Calculated properties

## Hg4S3Se (space group I4/mmm)
PET-MAD-S 1.6 (machine-learned potential) results
bulk modulus K: 68 GPa

## V<sub>6</sub>SnGe (space group Pm-3, #200)
hybrid DFT (HSE06) results
bulk modulus K: 196 GPa

## ScZrRuCo (space group F-43m, #216)
hybrid DFT (HSE06) results
remark: doubtful: a missing or small moment may come from starting with too little spin, or none
bulk modulus K: 164 GPa

## Cd<sub>4</sub>SnTe<sub>5</sub> (space group I4/mmm, #139)
PET-OMat-S (machine-learned potential) results
bulk modulus K: 44 GPa

## Li<sub>2</sub>MgZnH<sub>6</sub> (space group R3, #146)
DFT (PBEsol) results
bulk modulus K: 46 GPa

## NaAg<sub>3</sub>HfSe<sub>4</sub> (space group P-43m, #215)
DFT (PBEsol) results
bulk modulus K: 36 GPa

## TiIrPtAu (space group Pmmm)
PET-OMat-S (machine-learned potential) results
bulk modulus K: 218 GPa

## ZrCu<sub>2</sub>SiGe (space group Cmcm, #63)
hybrid DFT (HSE06) results
bulk modulus K: 139 GPa

## AgCr<sub>4</sub>NiTe<sub>8</sub> (space group F-43m, #216)
DFT (PBEsol) results
bulk modulus K: 67 GPa

## Pd5Mg (space group Cmmm)
PET-OMat-S (machine-learned potential) results
bulk modulus K: 138 GPa

## RbNaLiSb (space group R3m, #160)
PET-OMat-S (machine-learned potential) results
bulk modulus K: 12 GPa

## Sc<sub>3</sub>As<sub>2</sub>S (space group P-3m1, #164)
DFT (PBEsol) results
bulk modulus K: 96 GPa

## HfTiNi<sub>6</sub> (space group Cmmm, #65)
DFT (PBEsol) results
bulk modulus K: 204 GPa

## In<sub>4</sub>Se<sub>3</sub>S<sub>2</sub> (space group C2/m, #12)
MACE-MPA-0 (machine-learned potential) results
bulk modulus K: 38 GPa

## Sr<sub>2</sub>CuO<sub>2</sub>Cl (space group R-3m, #166)
DFT (PBEsol) results
bulk modulus K: 55 GPa

## AlB<sub>2</sub>P<sub>2</sub>Sb (space group P3m1, #156)
hybrid DFT (HSE06) results
bulk modulus K: 112 GPa

## Zn<sub>2</sub>ScAl<sub>3</sub>O<sub>8</sub> (space group R-3m, #166)
DFT (PBEsol) results
bulk modulus K: 186 GPa

## V<sub>3</sub>Cr (space group Fm-3m, #225)
DFT (LDA) results
bulk modulus K: 230 GPa

## Sc<sub>3</sub>HfSn<sub>2</sub>C<sub>2</sub> (space group P3m1, #156)
SevenNet-l3i5 (machine-learned potential) results
bulk modulus K: 96 GPa

## Hg<sub>4</sub>AsP<sub>7</sub> (space group P1, #1)
hybrid DFT (HSE06) results
bulk modulus K: 62 GPa

## yttrium sesquiselenide (space group P2<sub>1</sub>/m, #11)
DFT (PBEsol) results
bulk modulus K: 31 GPa

## Cd<sub>2</sub>Mg<sub>3</sub>S<sub>3</sub>Se<sub>2</sub> (space group Imm2, #44)
PET-OMAD-S (machine-learned potential) results
bulk modulus K: 53 GPa

## BiGaSeO6 (space group P312)
PET-OMat-S (machine-learned potential) results
bulk modulus K: 140 GPa

## WS (space group P-6m2)
DFT (PBEsol) results
bulk modulus K: 240 GPa

## Rh8CoNi (space group P2/m)
PET-OMat-S (machine-learned potential) results
bulk modulus K: 219 GPa

## Rb<sub>2</sub>SiH<sub>6</sub> (space group Fm-3m, #225)
DFT (r2SCAN) results
bulk modulus K: 19 GPa

## Ru<sub>3</sub>RhAu<sub>4</sub> (space group C222, #21)
DFT (PBEsol) results
bulk modulus K: 247 GPa

## rhombohedral BiSc2NaO6 (space group R3, no. 146)
revPBE0+SOC results
bulk modulus K: 122 GPa

## HgZn<sub>4</sub>STe<sub>4</sub> (space group R3m, #160)
PET-MAD-S 1.6 (machine-learned potential) results
bulk modulus K: 48 GPa

## Ta<sub>4</sub>Nb<sub>3</sub> (space group I4/mmm, #139)
MACE-MPA-0 (machine-learned potential) results
bulk modulus K: 178 GPa

## magnesium metaniobate (space group Amm2, #38)
DFT (PBEsol) results
bulk modulus K: 58 GPa

## NaCuS (space group P6<sub>3</sub>/mmc, #194)
vdW-DF2 results
bulk modulus K: 40 GPa